First-principles data

Within r2SCAN meta-GGA, a Hf_Cd center in zincblende CdTe (No. 216) (charge +2, atom: Te with 1 Hf at 2.75 Å and 3 Cd at 2.98 to 2.99 Å, 2.8 Å from the defect) is found to have a ground-state Bader charge of Te of -0.78 e and a shift in the QTAIM atomic charge of Te from its value in the defect-free crystal of -0.18 e.